DFT results

Formula	Symmetry	Case	Theory	Remark	Formation energy E$_{f}$ [eV]
SiSn	Imm2	neutral Si vacancy (site 3 of 3), 30-atom cell, Si-rich	DFT-PBE	doubtful: it includes the strain energy of another functional's geometry	0.5
AgAu	P-6m2, No. 187	neutral Au on the Ag site (Au$_\text{Ag}$), 36-atom cell, Ag-rich	DFT-PBE	-	0.0
ordered Hf$_{0.25}$Ti$_{0.25}$Zr$_{0.5}$O$_{2}$	C222, No. 21	neutral native Ti interstitial (Ti$_\text{i}$), 36-atom cell, from the pure elements	DFT-PBE	doubtful: it includes the strain energy of another functional's geometry	1.4
GeSiN2O	Cc	neutral Ge-on-Si antisite, 30-atom cell, from the pure elements	MACE-MPA-0+D3(BJ) (machine-learned potential)	-	2.8